First-principles data

compound; symmetry; theory; result; expt.
Al2LaZn2; I4/mmm; DFT-r2SCAN; "dNN(Zn–Zn) 2.49 Å; dNN(Zn–Al) 2.60 Å; dNN(La–Zn) 3.25 Å"; -
ScTaCoRu; F-43m; DFT-r2SCAN; "dNN(Sc–Co) 2.72 Å; dNN(Ta–Co) 2.72 Å; dNN(Ta–Ru) 2.72 Å"; -
CsPbPaS4; Imma; r2SCAN+rVV10; "average volume of cesium atoms by Bader partitioning 37.6 Å3; average volume of lead atoms by Bader partitioning 27.4 Å3; average volume of protactinium atoms by Bader partitioning 19.2 Å3; average volume of sulfur atoms by Bader partitioning 33.6 Å3"; -
PtSc6Zn5; Cmmm; DFT-r2SCAN; resistivity–mean free path product along the worst axis 26.4 ×10⁻¹⁶ Ω m²; -
CaCuGaNi; R3m; DFT-r2SCAN; "real part of the dielectric function at 633 nm -4.1; ε2 at 633 nm 8.4"; -
Pt7InB2; C222; DFT-r2SCAN; "L* 79; a* (CIELAB colour) -1; CIELAB b* (+ yellow, − blue) 4; C* (CIELAB color) 4"; -
Zr2Ni5Ir; Pbam; DFT-r2SCAN; calculated bandgap energy 0.00 eV; -
As4FeLa4O4Ru3; P-42m; DFT-r2SCAN; "partial DOS of La 5d states at EF per eV and La atom 0.056; partial DOS of La 4f states at EF per eV and La atom 0.015; partial DOS of Fe 3d states at EF per eV and Fe atom 0.47; partial DOS of Ru 4d states at EF per eV and Ru atom 0.40; partial DOS of As 4s states at EF per eV and As atom 0.002; partial DOS of As 4p states at EF per eV and As atom 0.11"; -
Mg3RhPt2In3; P-62m; DFT-r2SCAN; resistivity–mean free path product along the worst axis 17.9 ×10⁻¹⁶ Ω m²; -
GdKO2; R-3m; DFT-r2SCAN; "energy above the convex hull 0.0 meV atom⁻¹; cohesive energy 5.56 eV atom⁻¹; density 5.70 g cm⁻³"; density 5.73 g/cm³ (α-NaFeO2 type, X-ray density)
FO2Sb; Cc; r2SCAN shifted to the HSE06 gap; "principal refractive index at 589 nm (axis inclined 8° to c) 1.84; refractive index at 589 nm for light polarized along b 1.88; refractive index at 589 nm nearly normal to the bc plane 1.95"; -
Mo8Ru; I4/mmm; DFT-r2SCAN; average volume per atom 15.4 Å3/atom; -